First-principles data

At the EAM (force field) level, Co4NiCu5 (#8) shows a lowest optical phonon at the zone centre (negative if imaginary) of 81.43 cm⁻¹.
According to BLYP, LiCuS (#63) (remark: doubtful: it includes the strain energy of another functional's geometry) has a formation energy of -0.78 eV per atom.
According to G0W0+BSE, BeCdGeO4 (#82) has a refractive index at 589 nm with excitons of 1.865.
At the PBEsol level, KCdCrBr6 (#149) shows a largest spin moment on one atom of 2.877 μB.
At the BEEF-vdW level, Cd2Mg3S3Se2 (Imm2) (+1.6% biaxial strain in the (010) plane) (remark: doubtful) shows a hole mass (harmonic mean over directions) of 0.522 m_e.
According to r²SCAN+rVV10, TiSnPt3Se10 (#156) has a formation energy of -0.60 eV per atom.
According to PET-MAD-S 1.6 (machine-learned potential), ScRu2P2 (I4/mmm) has a shear modulus (Hill average) of 98.15 GPa, a Young's modulus (Hill average) of 245.5 GPa, an elastic constant C11 of 304.5 GPa, an elastic constant C12 of 97.49 GPa, an elastic constant C13 of 90.25 GPa and an elastic constant C33 of 310.6 GPa.
According to r2SCAN, Mn2CoCd (#216) (remark: not the ground state; doubtful) has a volume of 14.9 Å³ per atom.